Relaxed structures from a DFT study of these cases:
- atomic N on the Si/Ti-terminated TiSi(210) surface; axes b < c < a, 1.0 N atoms/nm²
- subsurface interstitial N under the Si/Ti-terminated TiSi(210) surface; axes b < c < a, 1.0 N atoms/nm²
- inward diffusion of N at the Si/Ti-terminated TiSi(210) surface; axes b < c < a, 1.0 N atoms/nm²
- outward diffusion of N at the Si/Ti-terminated TiSi(210) surface; axes b < c < a, 1.0 N atoms/nm²
- the transition state for diffusion of N into the Si/Ti-terminated TiSi(210) surface; axes b < c < a, 1.0 N atoms/nm²

They can include metastable forms, forms that only their symmetry keeps from distorting, and reference structures, such as a clean host or a free molecule. Many lattices were held, and may come from another functional. Learned potentials proposed many of the starting structures, and made any amorphous part.

A slab (1 N, 40 Si and 40 Ti atoms), relaxed in rev-vdW-DF2 with the first 24 atoms held:
81
Lattice="10.9641 0 0 -4.5495 8.8918 0 0 0 24" pbc="T T F"
Si 2.249 3.132 5.5
Si 7.063 4.437 5.5
Si -0.026 7.578 5.5
Si 4.788 8.883 5.5
Ti 0.701 1.08 5.642
Ti 4.493 4.382 5.642
Ti -1.574 5.526 5.642
Ti 2.218 8.828 5.642
Ti 3.853 1.25 6.136
Ti 8.75 2.393 6.136
Ti 1.578 5.696 6.136
Ti 6.475 6.839 6.136
Si 6.18 2.338 6.278
Si 0.03 3.644 6.278
Si 3.905 6.785 6.278
Si -2.245 8.089 6.278
Si -0.157 1.901 7.926
Si 4.657 3.206 7.926
Si -2.432 6.347 7.926
Si 2.382 7.652 7.926
Ti 2.087 3.151 8.068
Ti 6.984 4.295 8.068
Ti -0.188 7.597 8.068
Ti 4.709 8.741 8.068
Ti 1.444 0.029 8.577
Ti 6.35 1.152 8.573
Ti -0.831 4.474 8.577
Ti 4.077 5.596 8.569
Si 3.769 1.111 8.696
Si 8.592 2.408 8.7
Si 1.495 5.559 8.696
Si 6.317 6.853 8.698
Si 8.405 0.677 10.362
Si 2.26 1.978 10.366
Si 6.136 5.123 10.365
Si -0.014 6.426 10.368
Ti -0.318 1.917 10.507
Ti 4.587 3.066 10.487
Ti -2.591 6.373 10.499
Ti 2.31 7.511 10.494
Ti 7.748 3.239 10.977
Ti 1.683 4.39 10.968
Ti 5.471 7.693 10.968
Ti -0.598 8.835 10.976
Si 6.194 1.195 11.143
Si -0.885 4.324 11.142
Si 3.926 5.64 11.134
Si -3.171 8.778 11.153
Si 3.755 3.876 12.748
Si -0.136 0.78 12.807
Si -2.419 5.207 12.751
Si 1.471 8.328 12.758
Ti 8.245 0.723 12.95
Ti 2.202 1.819 12.954
Ti 5.969 5.15 12.956
Ti -0.083 6.267 12.962
Ti 5.344 1.996 13.448
Ti -0.735 3.175 13.437
Ti 3.067 6.437 13.424
Ti -3.007 7.587 13.444
Si 1.547 4.347 13.537
Si 5.369 7.592 13.52
Si -0.737 8.789 13.546
Si 7.639 3.146 13.56
Ti -2.496 5.11 15.247
Ti 3.633 3.915 15.258
Si 3.864 8.283 15.302
Ti 1.307 8.352 15.268
Ti -0.273 0.688 15.405
Si 1.365 2.754 15.393
Si -0.967 7.177 15.449
Si 6.191 3.913 15.451
Ti 2.961 0.835 15.697
Ti 0.698 5.293 15.695
Ti 5.61 6.353 15.672
Ti 7.944 1.894 15.761
Si 5.254 1.827 16.135
Si 2.99 6.261 16.116
Si -3.206 7.647 16.123
Si -0.865 3.353 16.187
N 9.607 1.722 16.692

A slab (1 N, 40 Si and 40 Ti atoms), relaxed in rev-vdW-DF2 with the first 24 atoms held:
81
Lattice="10.9641 0 0 -4.5495 8.8918 0 0 0 24" pbc="T T F"
Si 2.249 3.132 5.5
Si 7.063 4.437 5.5
Si -0.026 7.578 5.5
Si 4.788 8.883 5.5
Ti 0.701 1.08 5.642
Ti 4.493 4.382 5.642
Ti -1.574 5.526 5.642
Ti 2.218 8.828 5.642
Ti 3.853 1.25 6.136
Ti 8.75 2.393 6.136
Ti 1.578 5.696 6.136
Ti 6.475 6.839 6.136
Si 6.18 2.338 6.278
Si 0.03 3.644 6.278
Si 3.905 6.785 6.278
Si -2.245 8.089 6.278
Si -0.157 1.901 7.926
Si 4.657 3.206 7.926
Si -2.432 6.347 7.926
Si 2.382 7.652 7.926
Ti 2.087 3.151 8.068
Ti 6.984 4.295 8.068
Ti -0.188 7.597 8.068
Ti 4.709 8.741 8.068
Ti 1.441 0.03 8.574
Ti 6.35 1.152 8.572
Ti -0.832 4.476 8.575
Ti 4.073 5.598 8.577
Si 3.77 1.113 8.696
Si 8.593 2.406 8.693
Si 1.494 5.558 8.699
Si 6.314 6.854 8.698
Si 8.409 0.676 10.36
Si 2.263 1.978 10.367
Si 6.13 5.124 10.361
Si -0.012 6.423 10.369
Ti -0.313 1.919 10.495
Ti 4.585 3.068 10.504
Ti -2.589 6.364 10.492
Ti 2.314 7.508 10.499
Ti 7.75 3.244 10.957
Ti 1.684 4.387 10.976
Ti 5.469 7.683 10.975
Ti -0.594 8.836 10.971
Si 6.2 1.194 11.134
Si -0.884 4.323 11.141
Si -3.163 8.767 11.141
Si 3.921 5.633 11.152
Si -0.139 0.76 12.758
Si 3.747 3.884 12.797
Si -2.416 5.217 12.751
Si 1.463 8.33 12.753
Ti 8.239 0.7 12.952
Ti 2.195 1.82 12.954
Ti 5.961 5.149 12.956
Ti -0.082 6.27 12.963
Ti 5.344 1.997 13.417
Ti -0.729 3.154 13.437
Ti 3.054 6.458 13.43
Ti -3.01 7.603 13.442
Si 7.656 3.135 13.508
Si 1.539 4.353 13.544
Si -0.739 8.8 13.539
Si 5.371 7.581 13.558
Ti -0.187 0.651 15.266
Si 6.259 3.879 15.32
Ti -2.434 5.08 15.256
Ti 1.331 8.411 15.271
Si 1.327 2.739 15.444
Ti 3.623 4.009 15.391
Si 3.924 8.412 15.376
Si -0.955 7.204 15.45
Ti 2.954 0.833 15.691
Ti 7.879 1.914 15.689
Ti 0.608 5.267 15.662
Ti 5.551 6.332 15.781
Si 5.26 1.86 16.101
Si -0.922 3.174 16.111
Si -3.189 7.646 16.118
Si 2.815 6.409 16.158
N 4.174 5.378 16.7

A slab (1 N, 40 Si and 40 Ti atoms), relaxed in rev-vdW-DF2 with the first 24 atoms held:
81
Lattice="10.9641 0 0 -4.5495 8.8918 0 0 0 24" pbc="T T F"
Si 2.249 3.132 5.5
Si 7.063 4.437 5.5
Si -0.026 7.578 5.5
Si 4.788 8.883 5.5
Ti 0.701 1.08 5.642
Ti 4.493 4.382 5.642
Ti -1.574 5.526 5.642
Ti 2.218 8.828 5.642
Ti 3.853 1.25 6.136
Ti 8.75 2.393 6.136
Ti 1.578 5.696 6.136
Ti 6.475 6.839 6.136
Si 6.18 2.338 6.278
Si 0.03 3.644 6.278
Si 3.905 6.785 6.278
Si -2.245 8.089 6.278
Si -0.157 1.901 7.926
Si 4.657 3.206 7.926
Si -2.432 6.347 7.926
Si 2.382 7.652 7.926
Ti 2.087 3.151 8.068
Ti 6.984 4.295 8.068
Ti -0.188 7.597 8.068
Ti 4.709 8.741 8.068
Ti 1.44 0.029 8.584
Ti 6.354 1.149 8.566
Ti -0.834 4.471 8.584
Ti 4.078 5.596 8.579
Si 3.766 1.114 8.688
Si 8.589 2.416 8.715
Si 1.495 5.553 8.689
Si 6.317 6.852 8.711
Si 8.412 0.677 10.359
Si 2.262 1.978 10.365
Si 6.148 5.116 10.388
Si -0.012 6.413 10.358
Ti -0.313 1.915 10.503
Ti 4.579 3.073 10.487
Ti -2.581 6.375 10.502
Ti 2.328 7.497 10.457
Ti -0.608 8.825 10.942
Ti 7.748 3.225 11.038
Ti 1.691 4.394 10.971
Ti 5.479 7.691 11.004
Si 6.189 1.18 11.118
Si 3.937 5.652 11.148
Si -0.888 4.314 11.155
Si -3.166 8.776 11.153
Si 1.441 8.247 12.659
Si -0.137 0.784 12.787
Si 3.738 3.916 12.754
Si -2.4 5.234 12.772
Ti -0.078 6.253 12.95
Ti 8.211 0.674 12.974
Ti 2.198 1.835 12.955
Ti 5.988 5.138 13.017
Ti 5.299 1.999 13.386
Ti -0.727 3.175 13.471
Si 1.553 4.37 13.542
Ti 3.093 6.488 13.453
Ti -2.978 7.623 13.456
Si -0.705 8.807 13.512
Si 7.631 3.177 13.648
Si 5.399 7.61 13.594
N 6.954 1.491 14.357
Ti 1.489 8.593 15.17
Ti -0.113 0.666 15.304
Ti 3.671 3.958 15.276
Ti -2.419 5.084 15.289
Si 1.392 2.766 15.448
Si -0.861 7.23 15.404
Si 6.239 4.02 15.623
Si 4.066 8.365 15.634
Ti 3.038 0.877 15.661
Ti 0.751 5.309 15.696
Ti 5.688 6.41 15.755
Ti 7.995 1.927 15.898
Si -0.806 3.239 16.149
Si 3.038 6.321 16.126
Si -3.096 7.671 16.12
Si 5.206 1.993 16.297

A slab (1 N, 40 Si and 40 Ti atoms), relaxed in rev-vdW-DF2 with the first 24 atoms held:
81
Lattice="10.9641 0 0 -4.5495 8.8918 0 0 0 24" pbc="T T F"
Si 2.249 3.132 5.5
Si 7.063 4.437 5.5
Si -0.026 7.578 5.5
Si 4.788 8.883 5.5
Ti 0.701 1.08 5.642
Ti 4.493 4.382 5.642
Ti -1.574 5.526 5.642
Ti 2.218 8.828 5.642
Ti 3.853 1.25 6.136
Ti 8.75 2.393 6.136
Ti 1.578 5.696 6.136
Ti 6.475 6.839 6.136
Si 6.18 2.338 6.278
Si 0.03 3.644 6.278
Si 3.905 6.785 6.278
Si -2.245 8.089 6.278
Si -0.157 1.901 7.926
Si 4.657 3.206 7.926
Si -2.432 6.347 7.926
Si 2.382 7.652 7.926
Ti 2.087 3.151 8.068
Ti 6.984 4.295 8.068
Ti -0.188 7.597 8.068
Ti 4.709 8.741 8.068
Ti 1.439 0.03 8.565
Ti 6.349 1.151 8.573
Ti -0.83 4.477 8.58
Ti 4.073 5.595 8.573
Si 3.769 1.11 8.692
Si 8.59 2.408 8.699
Si 1.495 5.558 8.707
Si 6.316 6.85 8.697
Si 8.406 0.678 10.368
Si 2.259 1.982 10.351
Si 6.137 5.118 10.365
Si -0.004 6.428 10.388
Ti -0.319 1.927 10.492
Ti 4.587 3.059 10.492
Ti -2.582 6.368 10.491
Ti 2.311 7.511 10.502
Ti 7.758 3.244 10.98
Ti 1.684 4.385 10.993
Ti 5.469 7.685 10.966
Ti -0.598 8.841 10.972
Si 6.201 1.191 11.145
Si 3.922 5.637 11.142
Si -3.169 8.774 11.117
Si -0.878 4.334 11.152
Si -0.155 0.749 12.743
Si 3.751 3.873 12.755
Si -2.42 5.222 12.765
Si 1.451 8.321 12.776
Ti 2.173 1.831 12.922
Ti 8.228 0.701 12.962
Ti 5.969 5.147 12.953
Ti -0.102 6.256 13.105
Ti 5.352 2.001 13.437
Ti -0.708 3.125 13.422
Ti 3.072 6.417 13.443
Ti -3.064 7.615 13.378
Si 5.339 7.581 13.532
Si -0.784 8.795 13.538
Si 7.669 3.149 13.552
Si 1.56 4.323 13.604
N -0.331 6.481 15.09
Ti -0.204 0.583 15.256
Ti 3.68 3.844 15.262
Ti -2.21 5.222 15.266
Ti 1.142 8.161 15.277
Si 1.387 2.61 15.426
Si 6.298 3.928 15.435
Si 3.856 8.31 15.408
Ti 3.035 0.748 15.737
Ti 7.935 1.875 15.682
Ti 5.625 6.35 15.677
Ti 0.774 5.14 15.872
Si -3.16 7.617 16.048
Si 5.333 1.812 16.078
Si -0.862 3.123 16.107
Si 3.055 6.201 16.133
Si -0.872 7.175 16.681

A slab (1 N, 40 Si and 40 Ti atoms), relaxed in rev-vdW-DF2 with the first 24 atoms held:
81
Lattice="10.9641 0 0 -4.5495 8.8918 0 0 0 24" pbc="T T F"
Si 2.249 3.132 5.5
Si 7.063 4.437 5.5
Si -0.026 7.578 5.5
Si 4.788 8.883 5.5
Ti 0.701 1.08 5.642
Ti 4.493 4.382 5.642
Ti -1.574 5.526 5.642
Ti 2.218 8.828 5.642
Ti 3.853 1.25 6.136
Ti 8.75 2.393 6.136
Ti 1.578 5.696 6.136
Ti 6.475 6.839 6.136
Si 6.18 2.338 6.278
Si 0.03 3.644 6.278
Si 3.905 6.785 6.278
Si -2.245 8.089 6.278
Si -0.157 1.901 7.926
Si 4.657 3.206 7.926
Si -2.432 6.347 7.926
Si 2.382 7.652 7.926
Ti 2.087 3.151 8.068
Ti 6.984 4.295 8.068
Ti -0.188 7.597 8.068
Ti 4.709 8.741 8.068
Ti 1.445 0.034 8.585
Ti 6.334 1.144 8.551
Ti -0.839 4.465 8.628
Ti 4.079 5.602 8.579
Si 3.762 1.117 8.703
Si 8.587 2.395 8.682
Si 1.492 5.552 8.705
Si 6.319 6.867 8.698
Si 8.364 0.61 10.28
Si 2.241 1.994 10.381
Si 6.116 5.157 10.352
Si 0.003 6.452 10.369
Ti 4.573 3.075 10.493
Ti -2.573 6.342 10.51
Ti 2.309 7.494 10.496
Ti -0.392 1.92 10.581
Ti 7.695 3.237 10.892
Ti 1.691 4.407 11.014
Ti 5.5 7.728 10.991
Ti -0.559 8.858 10.989
Si 6.208 1.205 11.131
Si -3.109 8.761 11.149
Si -0.882 4.384 11.215
Si 3.937 5.662 11.154
N 9.171 2.774 12.119
Si 0.007 0.733 12.824
Si 3.831 3.903 12.779
Si -2.378 5.388 12.824
Si 1.557 8.364 12.766
Ti 8.37 0.83 12.879
Ti 2.271 1.853 12.986
Ti 6.045 5.179 12.952
Ti -0.008 6.265 12.977
Ti 5.445 2.046 13.447
Ti 3.14 6.486 13.454
Ti -2.932 7.687 13.496
Ti -0.562 3.164 13.595
Si 7.715 3.269 13.581
Si 1.666 4.378 13.599
Si 5.435 7.616 13.567
Si -0.637 8.825 13.565
Ti -0.101 0.681 15.315
Ti 3.716 3.961 15.299
Ti -2.35 5.089 15.293
Ti 1.434 8.402 15.27
Si 4.011 8.417 15.444
Si 6.292 3.975 15.509
Si -0.847 7.208 15.481
Si 1.453 2.758 15.551
Ti 3.076 0.854 15.721
Ti 7.999 1.97 15.675
Ti 0.781 5.303 15.739
Ti 5.701 6.408 15.719
Si 5.377 1.875 16.117
Si 3.076 6.333 16.129
Si -0.803 3.221 16.236
Si -3.088 7.67 16.151

A slab (1 N, 40 Si and 40 Ti atoms), relaxed in rev-vdW-DF2 with the first 24 atoms held:
81
Lattice="10.9641 0 0 -4.5495 8.8918 0 0 0 24" pbc="T T F"
Si 2.249 3.132 5.5
Si 7.063 4.437 5.5
Si -0.026 7.578 5.5
Si 4.788 8.883 5.5
Ti 0.701 1.08 5.642
Ti 4.493 4.382 5.642
Ti -1.574 5.526 5.642
Ti 2.218 8.828 5.642
Ti 3.853 1.25 6.136
Ti 8.75 2.393 6.136
Ti 1.578 5.696 6.136
Ti 6.475 6.839 6.136
Si 6.18 2.338 6.278
Si 0.03 3.644 6.278
Si 3.905 6.785 6.278
Si -2.245 8.089 6.278
Si -0.157 1.901 7.926
Si 4.657 3.206 7.926
Si -2.432 6.347 7.926
Si 2.382 7.652 7.926
Ti 2.087 3.151 8.068
Ti 6.984 4.295 8.068
Ti -0.188 7.597 8.068
Ti 4.709 8.741 8.068
Ti 1.437 0.02 8.573
Ti 6.36 1.153 8.569
Ti -0.828 4.47 8.593
Ti 4.075 5.592 8.57
Si 3.787 1.095 8.673
Si 8.591 2.409 8.702
Si 1.492 5.566 8.682
Si 6.31 6.85 8.697
Si 2.302 1.914 10.295
Si 8.43 0.692 10.382
Si 6.133 5.113 10.368
Si -0.015 6.438 10.366
Ti 4.57 3.064 10.491
Ti -2.614 6.391 10.501
Ti 2.309 7.523 10.49
Ti -0.264 2.023 10.614
Ti 1.696 4.375 10.925
Ti 7.752 3.233 10.989
Ti 5.458 7.67 10.977
Ti -0.606 8.825 10.961
Si 6.182 1.192 11.137
Si -0.973 4.428 11.146
Si 3.92 5.639 11.131
Si -3.189 8.783 11.15
N 0.737 3.236 12.325
Si 1.422 8.326 12.749
Si -0.207 0.65 12.789
Si 3.741 3.877 12.753
Si -2.475 5.209 12.792
Ti 2.129 1.816 12.913
Ti 8.192 0.714 12.97
Ti 5.917 5.149 12.963
Ti -0.163 6.3 12.959
Ti 5.28 1.968 13.435
Ti 2.994 6.422 13.397
Ti -0.861 3.091 13.528
Ti -3.076 7.581 13.454
Si -0.802 8.783 13.536
Si 7.537 3.146 13.559
Si 1.479 4.377 13.565
Si 5.284 7.551 13.561
Ti 3.502 3.853 15.237
Ti -0.28 0.621 15.295
Ti -2.558 5.061 15.299
Ti 1.256 8.342 15.259
Si 6.104 3.892 15.455
Si -1.036 7.161 15.455
Si 3.835 8.333 15.451
Si 1.246 2.698 15.574
Ti 2.876 0.799 15.695
Ti 7.811 1.884 15.696
Ti 0.558 5.225 15.672
Ti 5.518 6.325 15.707
Si 5.175 1.805 16.103
Si 2.871 6.235 16.056
Si -3.282 7.613 16.117
Si -1.015 3.167 16.194

A slab (1 N, 40 Si and 40 Ti atoms), relaxed in rev-vdW-DF2 with the first 24 atoms held:
81
Lattice="10.9641 0 0 -4.5495 8.8918 0 0 0 24" pbc="T T F"
Si 2.249 3.132 5.5
Si 7.063 4.437 5.5
Si -0.026 7.578 5.5
Si 4.788 8.883 5.5
Ti 0.701 1.08 5.642
Ti 4.493 4.382 5.642
Ti -1.574 5.526 5.642
Ti 2.218 8.828 5.642
Ti 3.853 1.25 6.136
Ti 8.75 2.393 6.136
Ti 1.578 5.696 6.136
Ti 6.475 6.839 6.136
Si 6.18 2.338 6.278
Si 0.03 3.644 6.278
Si 3.905 6.785 6.278
Si -2.245 8.089 6.278
Si -0.157 1.901 7.926
Si 4.657 3.206 7.926
Si -2.432 6.347 7.926
Si 2.382 7.652 7.926
Ti 2.087 3.151 8.068
Ti 6.984 4.295 8.068
Ti -0.188 7.597 8.068
Ti 4.709 8.741 8.068
Ti 1.435 0.034 8.583
Ti 6.347 1.145 8.576
Ti -0.843 4.469 8.573
Ti 4.067 5.593 8.587
Si 3.757 1.118 8.705
Si 8.587 2.4 8.698
Si 1.49 5.551 8.713
Si 6.316 6.847 8.7
Si -0.09 6.442 10.324
Si 8.422 0.677 10.367
Si 2.249 2.022 10.399
Si 6.17 5.089 10.366
Ti -0.318 1.911 10.505
Ti 4.6 3.034 10.505
Ti -2.601 6.363 10.509
Ti 2.383 7.5 10.459
Ti 7.744 3.201 10.988
Ti 5.465 7.67 10.974
Ti -0.633 8.849 10.973
Si 6.195 1.143 11.143
Ti 1.671 4.516 11.079
Si -3.176 8.769 11.149
Si -0.897 4.307 11.151
Si 4.035 5.568 11.156
N 1.577 6.527 12.04
Si 1.431 8.29 12.749
Si -0.162 0.734 12.776
Si 3.738 3.831 12.785
Si -2.462 5.156 12.762
Ti 8.214 0.651 12.97
Ti 2.185 1.753 12.991
Ti 5.957 5.094 12.99
Ti -0.133 6.155 13.058
Ti -3.032 7.551 13.441
Ti 5.315 1.953 13.453
Ti -0.75 3.119 13.453
Ti 3.024 6.362 13.453
Si 5.346 7.546 13.545
Si 7.621 3.088 13.554
Si -0.747 8.713 13.554
Si 1.561 4.182 13.673
Ti -0.211 0.567 15.293
Ti 3.62 3.829 15.313
Ti -2.462 5.016 15.278
Ti 1.334 8.295 15.269
Si 1.321 2.642 15.539
Si 6.202 3.854 15.468
Si -0.962 7.119 15.506
Si 3.922 8.297 15.479
Ti 2.968 0.754 15.706
Ti 7.88 1.834 15.685
Ti 0.674 5.221 15.732
Ti 5.597 6.289 15.683
Si 5.262 1.763 16.125
Si -0.93 3.118 16.136
Si 2.978 6.205 16.147
Si -3.208 7.569 16.115

A slab (1 N, 40 Si and 40 Ti atoms), relaxed in rev-vdW-DF2 with the first 24 atoms held:
81
Lattice="10.9641 0 0 -4.5495 8.8918 0 0 0 24" pbc="T T F"
Si 2.249 3.132 5.5
Si 7.063 4.437 5.5
Si -0.026 7.578 5.5
Si 4.788 8.883 5.5
Ti 0.701 1.08 5.642
Ti 4.493 4.382 5.642
Ti -1.574 5.526 5.642
Ti 2.218 8.828 5.642
Ti 3.853 1.25 6.136
Ti 8.75 2.393 6.136
Ti 1.578 5.696 6.136
Ti 6.475 6.839 6.136
Si 6.18 2.338 6.278
Si 0.03 3.644 6.278
Si 3.905 6.785 6.278
Si -2.245 8.089 6.278
Si -0.157 1.901 7.926
Si 4.657 3.206 7.926
Si -2.432 6.347 7.926
Si 2.382 7.652 7.926
Ti 2.087 3.151 8.068
Ti 6.984 4.295 8.068
Ti -0.188 7.597 8.068
Ti 4.709 8.741 8.068
Ti 1.428 0.029 8.581
Ti 6.346 1.152 8.565
Ti -0.826 4.48 8.602
Ti 4.066 5.594 8.574
Si 3.751 1.118 8.697
Si 8.588 2.408 8.693
Si 1.491 5.552 8.69
Si 6.315 6.846 8.699
Si 8.405 0.688 10.361
Si 2.227 2.005 10.385
Si 6.146 5.098 10.363
Si -0.057 6.454 10.38
Ti 2.38 7.516 10.443
Ti -0.334 1.903 10.501
Ti 4.569 3.042 10.496
Ti -2.59 6.36 10.512
Ti 7.717 3.205 10.976
Ti 1.643 4.458 11.048
Ti 5.435 7.668 10.965
Ti -0.666 8.877 10.975
Si 6.164 1.158 11.125
Si 3.981 5.571 11.135
Si -3.21 8.759 11.149
Si -0.948 4.286 11.157
N 1.265 6.52 11.794
Si 1.364 8.335 12.741
Si -0.212 0.721 12.767
Si 3.679 3.836 12.764
Si -2.52 5.149 12.762
Ti 8.159 0.644 12.95
Ti 2.126 1.759 12.978
Ti 5.897 5.092 12.976
Ti -0.21 6.151 13.098
Ti 2.897 6.373 13.342
Ti 5.257 1.953 13.44
Ti -3.099 7.544 13.449
Ti -0.809 3.106 13.451
Si 7.561 3.084 13.543
Si 5.266 7.531 13.527
Si 1.497 4.195 13.645
Si -0.82 8.721 13.551
Ti 1.263 8.279 15.241
Ti -0.28 0.563 15.28
Ti 3.552 3.823 15.286
Ti -2.533 5.015 15.274
Si 3.851 8.293 15.447
Si 1.253 2.642 15.523
Si 6.133 3.85 15.457
Si -1.033 7.119 15.523
Ti 2.898 0.755 15.706
Ti 7.813 1.83 15.676
Ti 0.605 5.212 15.722
Ti 5.531 6.287 15.669
Si 5.198 1.757 16.109
Si -0.998 3.113 16.129
Si 2.911 6.202 16.065
Si -3.283 7.57 16.119

A slab (1 N, 40 Si and 40 Ti atoms), relaxed in rev-vdW-DF2 with the first 24 atoms held:
81
Lattice="10.9641 0 0 -4.5495 8.8918 0 0 0 24" pbc="T T F"
Si 2.249 3.132 5.5
Si 7.063 4.437 5.5
Si -0.026 7.578 5.5
Si 4.788 8.883 5.5
Ti 0.701 1.08 5.642
Ti 4.493 4.382 5.642
Ti -1.574 5.526 5.642
Ti 2.218 8.828 5.642
Ti 3.853 1.25 6.136
Ti 8.75 2.393 6.136
Ti 1.578 5.696 6.136
Ti 6.475 6.839 6.136
Si 6.18 2.338 6.278
Si 0.03 3.644 6.278
Si 3.905 6.785 6.278
Si -2.245 8.089 6.278
Si -0.157 1.901 7.926
Si 4.657 3.206 7.926
Si -2.432 6.347 7.926
Si 2.382 7.652 7.926
Ti 2.087 3.151 8.068
Ti 6.984 4.295 8.068
Ti -0.188 7.597 8.068
Ti 4.709 8.741 8.068
Ti 1.445 0.027 8.585
Ti 6.353 1.155 8.58
Ti -0.83 4.478 8.579
Ti 4.071 5.597 8.554
Si 3.772 1.111 8.702
Si 8.592 2.413 8.71
Si 1.491 5.56 8.699
Si 6.317 6.858 8.685
Si 6.119 5.128 10.315
Si 8.41 0.684 10.372
Si 2.267 1.969 10.374
Si -0.015 6.421 10.383
Ti -0.304 1.915 10.49
Ti 4.584 3.064 10.488
Ti -2.588 6.346 10.514
Ti 2.301 7.521 10.487
Ti 7.742 3.274 11.015
Ti 1.682 4.378 10.974
Ti 5.476 7.683 10.957
Ti -0.584 8.834 10.993
Si -0.87 4.312 11.145
Si 3.901 5.64 11.109
Si 6.201 1.203 11.157
Si -3.154 8.757 11.161
Si 3.733 3.864 12.738
Si -0.13 0.818 12.761
Si -2.402 5.177 12.806
Ti 5.905 5.174 12.844
Si 1.493 8.314 12.763
Ti 8.251 0.705 12.961
Ti 2.22 1.796 12.978
Ti -0.081 6.244 12.989
Ti 3.1 6.429 13.432
Ti 5.351 2.011 13.464
Ti -0.744 3.193 13.483
Ti -3.01 7.602 13.532
Si 5.315 7.68 13.491
Si 7.645 3.087 13.567
Si 1.564 4.335 13.556
Si -0.689 8.778 13.575
N 7.271 5.754 14.171
Ti -0.104 0.609 15.272
Ti 3.704 3.896 15.259
Ti 1.424 8.333 15.283
Si 1.402 2.725 15.449
Ti -2.314 5.09 15.419
Ti 5.851 6.351 15.525
Si -0.862 7.197 15.524
Si 4.011 8.354 15.473
Si 6.259 3.813 15.647
Ti 3.018 0.834 15.723
Ti 7.962 1.905 15.701
Ti 0.772 5.273 15.72
Si 3.095 6.259 16.077
Si 5.319 1.77 16.181
Si -0.806 3.118 16.171
Si -3.074 7.722 16.309

A slab (1 N, 40 Si and 40 Ti atoms), relaxed in rev-vdW-DF2 with the first 24 atoms held:
81
Lattice="10.9641 0 0 -4.5495 8.8918 0 0 0 24" pbc="T T F"
Si 2.249 3.132 5.5
Si 7.063 4.437 5.5
Si -0.026 7.578 5.5
Si 4.788 8.883 5.5
Ti 0.701 1.08 5.642
Ti 4.493 4.382 5.642
Ti -1.574 5.526 5.642
Ti 2.218 8.828 5.642
Ti 3.853 1.25 6.136
Ti 8.75 2.393 6.136
Ti 1.578 5.696 6.136
Ti 6.475 6.839 6.136
Si 6.18 2.338 6.278
Si 0.03 3.644 6.278
Si 3.905 6.785 6.278
Si -2.245 8.089 6.278
Si -0.157 1.901 7.926
Si 4.657 3.206 7.926
Si -2.432 6.347 7.926
Si 2.382 7.652 7.926
Ti 2.087 3.151 8.068
Ti 6.984 4.295 8.068
Ti -0.188 7.597 8.068
Ti 4.709 8.741 8.068
Ti 1.442 0.024 8.59
Ti 6.352 1.152 8.572
Ti -0.834 4.477 8.577
Ti 4.075 5.597 8.577
Si 3.771 1.109 8.703
Si 8.591 2.41 8.699
Si 1.495 5.559 8.696
Si 6.316 6.849 8.692
Si 8.406 0.683 10.361
Si 2.263 1.966 10.368
Si 6.131 5.131 10.374
Si -0.014 6.427 10.36
Ti -0.307 1.919 10.479
Ti 4.581 3.071 10.494
Ti -2.591 6.362 10.495
Ti 2.313 7.516 10.491
Ti 7.746 3.252 10.98
Ti 1.682 4.382 10.969
Ti 5.467 7.689 10.951
Ti -0.593 8.831 10.995
Si 6.191 1.202 11.142
Si -0.892 4.326 11.138
Si 3.917 5.638 11.143
Si -3.144 8.749 11.194
Si -0.156 0.776 12.716
Si 3.763 3.884 12.764
Si -2.413 5.25 12.774
Si 1.473 8.332 12.757
Ti 8.22 0.74 12.945
Ti 2.189 1.82 12.949
Ti -0.049 6.255 12.934
Ti 5.973 5.191 12.982
Ti 5.333 2 13.443
Ti -0.746 3.169 13.424
Ti 3.046 6.439 13.448
Si 7.624 3.169 13.542
Si 1.55 4.326 13.527
Si 5.308 7.612 13.491
Si -0.736 8.79 13.576
Ti -3.034 7.623 13.729
Ti -0.286 0.726 15.185
Ti 3.62 3.93 15.269
Ti -2.396 4.987 15.273
Ti 1.377 8.368 15.272
Si 1.353 2.715 15.419
Si -0.793 7.061 15.364
Si 3.914 8.39 15.391
Si 6.188 3.962 15.463
Ti 2.757 0.612 15.742
Ti 7.874 1.935 15.698
Ti 0.808 5.231 15.718
Ti 5.861 6.586 15.707
N -3.649 8.262 15.771
Si 5.184 1.827 16.079
Si -0.868 3.178 16.132
Si 3.092 6.301 16.132
Si -2.678 7.159 16.777
